formula  symmetry  functional  formation energy from the elements [eV per atom]
ordered AgAl₀.₅Ga₀.₅Te₂  I-4  GGA-PBEsol  -0.26
YTiF₆  Fm-3m  r²SCAN  -4.00